{"compound": "Cs2CoVCl6", "space_group": "#51", "method": "r²SCAN", "largest site-resolved magnetic moment [Bohr magnetons]": 2.59, "μ_0M_s [T]": 0.00, "E(lowest non-FM order) − E(FM) [meV per magnetic atom]": -37}
{"compound": "LiFeSiO4", "space_group": "#7", "method": "r²SCAN+U", "E_f [eV/atom]": -2.44}
{"compound": "YRuO3", "space_group": "#63", "method": "r²SCAN", "density [g/cc]": 7.07, "cohesive energy of the solid [eV/atom]": 6.22}
{"compound": "KNa2ZnH5", "space_group": "#140", "method": "r²SCAN", "net spin moment [μB per atom]": 0.00}
{"compound": "Sr2MnO3F", "space_group": "#107", "method": "r²SCAN", "density [g/cc]": 5.21, "cohesive energy of the solid [eV/atom]": 5.32}
{"compound": "ZnInGaS4", "space_group": "#160", "method": "r²SCAN+rVV10", "density [g/cc]": 4.22, "energy above the lowest-energy combination of other phases [meV/atom]": 84, "cohesive energy of the solid [eV/atom]": 3.59}
{"compound": "Ca3Au", "space_group": "#62", "method": "r²SCAN", "density [g/cc]": 4.00, "cohesive energy of the solid [eV/atom]": 2.92, "total DOS at the Fermi energy [per eV per atom]": 0.87}
{"compound": "La2CuNiO6", "space_group": "R-3", "method": "r²SCAN", "cell volume per atom [A^3/atom]": 11.3}
{"compound": "LiVO2", "space_group": "#8", "method": "r²SCAN", "theoretical band gap [eV]": 0.28}
{"compound": "Cu2ZnO3", "space_group": "#22", "method": "r²SCAN+rVV10", "density [g/cc]": 6.05, "cohesive energy of the solid [eV/atom]": 4.13}
{"compound": "Li5Te2Br", "space_group": "#44", "method": "HSEsol", "net spin moment [μB per atom]": 0.00}
{"compound": "LaGdAgSbTe2", "space_group": "#63", "method": "r²SCAN", "cell volume per atom [A^3/atom]": 30.1}
{"compound": "samarium disulfide", "space_group": "#14", "method": "r²SCAN+rVV10", "cell volume per atom [A^3/atom]": 21.0}
{"compound": "CsFeHgAs", "space_group": "#129", "method": "r²SCAN", "largest site-resolved magnetic moment [Bohr magnetons]": 2.99, "μ_0M_s [T]": 0.00, "magnitude of the spin polarisation P at the Fermi energy [%]": 0.0, "E(lowest non-FM order) − E(FM) [meV per magnetic atom]": -308}
{"compound": "LiFeCrF6", "space_group": "#102", "method": "GGA-PBE", "density [g/cc]": 3.68, "energy above the lowest-energy combination of other phases [meV/atom]": 12, "cohesive energy of the solid [eV/atom]": 4.45}
{"compound": "Ni3Mo2O8(TeO3)", "space_group": "#12", "method": "PBEsol+DMFT at 600 K", "share of the density of states projected onto magnetic ions at the poorer edge of that gap [%]": 2}
{"compound": "CaCo4O8", "space_group": "C2/m", "method": "r²SCAN+U", "remark": "the magnetic order is undecided", "net spin moment [μB per atom]": 0.00}
{"compound": "NaFe2F6", "space_group": "#150", "method": "r²SCAN+U", "density [g/cc]": 3.61, "energy above the lowest-energy combination of other phases [meV/atom]": 7}
{"compound": "NaHF2", "space_group": "Fdd2", "experiment": "NaHF2 (R-3m): density 2.14 g/cm³", "method": "GGA-PBE", "density [g/cc]": 1.75, "energy above the lowest-energy combination of other phases [meV/atom]": 33, "cohesive energy of the solid [eV/atom]": 3.63}
{"compound": "Cs2CaCeI6", "space_group": "#225", "method": "r²SCAN+U", "cell volume per atom [A^3/atom]": 49.8}
{"compound": "NiFeO2(OH)2", "space_group": "#1", "method": "r²SCAN+rVV10", "density [g/cc]": 4.86, "energy above the lowest-energy combination of other phases [meV/atom]": 16, "cohesive energy of the solid [eV/atom]": 4.52}
{"compound": "aluminium orthophosphate", "space_group": "#63", "experiment": "AlPO4 (phase not stated): formation enthalpy -1733.8 kJ/mol (single crystal, 298 K)", "method": "GGA-PBE", "E_f [eV/atom]": -2.53}
{"compound": "CoFeO2", "space_group": "#12", "method": "PBE+U", "net spin moment [μB per atom]": 0.00}
{"compound": "Li2ZrI6", "space_group": "#162", "method": "r²SCAN+rVV10", "E_f [eV/atom]": -1.16}
{"compound": "Li5IO6", "space_group": "#12", "method": "GGA-PBE", "theoretical min. direct gap [eV]": 2.83}
{"compound": "Sb2SeS2", "space_group": "#4", "method": "an optimally tuned hybrid (PBE-based, with a spin-orbit correction)", "theoretical smallest vertical gap minus fundamental gap at the optimally tuned hybrid level [eV]": 0.00}
{"compound": "MnAg7O2", "space_group": "#12", "method": "r²SCAN", "density [g/cc]": 9.18, "energy above the lowest-energy combination of other phases [meV/atom]": 30, "cohesive energy of the solid [eV/atom]": 3.47, "total DOS at the Fermi energy [per eV per atom]": 0.31}
{"compound": "stannum indium sulfide", "space_group": "#160", "method": "HSE", "cell volume per atom [A^3/atom]": 23.7}
{"compound": "Ca2Ir3Si", "space_group": "#194", "method": "r²SCAN", "net spin moment [μB per atom]": 0.00}
{"compound": "CsCl-type ZrZn", "system": "(110) slab", "method": "r²SCAN", "E_vac − E_F [eV]": 4.09}
{"compound": "TlLuS2", "space_group": "#166", "method": "GGA-PBE", "cell volume per atom [A^3/atom]": 25.5}
{"compound": "Hg3AsSe4Br", "space_group": "#186", "method": "HSE06+D3", "E_f [eV/atom]": -0.31}